LaAl4 (I4/mmm) / r2SCAN / net magnetic moment μ 0.0 μB per atom